First-principles data

According to r²SCAN+SOC, Y5N (R-3m) has a calculated bandgap energy of 0.00 eV.
According to OFR2, ZrMo2SiC4 (P3m1) has a DOS within ~0.2 eV of EF of 0.339 states/eV per atom.
At the PBEsol+DMFT level, PtCo2Cu3 (Pm) shows a maximum PM-phase persistent d-shell moment of 1.214 μ_B, a largest equal-time local magnetic moment of any d shell of 1.723 μ_B and a ratio of the quasiparticle effective mass to the band mass of 3.231.
At the r2SCAN meta-GGA level, Cd₅S₄Se (I-4) shows an a of 9.372 angstrom and a cell parameter along the c axis of 5.929 angstrom.
According to HSE06 hybrid DFT, BaAg₂SiSe₂Te₂ (C2) has a ΔHf of -0.79 eV atom⁻¹.
According to r2SCAN meta-GGA, the (010) face of NaO₃ (sodium ozonide) (Imm2) (16.2 Å film) has a workfunction of 5.52 eV.
According to DFT (PBEsol), NaYP2S6 (P-1) has a calculated largest energy gap near the Fermi level of 2.411 eV and a calculated E_LUMO − E_HOMO of 2.411 eV.
According to r²SCAN+rVV10, a NiTi(010) slab (Pnma) (8.1 Å film) has a workfunction of 4.50 eV.
At the r2SCAN meta-GGA level, the (001) face of MoSi₂ (molybdenum disilicide) (Pnma) (12.5 Å film) shows a DOS within ~0.2 eV of EF of 0.184 states/eV per atom.
At the sX-LDA level, a sheet of Sb4S2SeTe3 (Cm) (1 layer) (remark: doubtful) shows an E_vac − E_CBM of 5.38 eV.
According to MS-B86bl, a neutral W vacancy in W2Ir9Ni (P4/mmm) (48-atom cell) has a DOS within ~0.4 eV of EF of 0.845 states/eV per atom.
According to r²SCAN+rVV10, a neutral vacant magnesium site (Va_Mg) (next to 8 Mg and 4 Sc) in Mg₅Sc₄ (I4/mmm) (27-atom cell, Sc-rich) has a formation energy of 1.00 eV.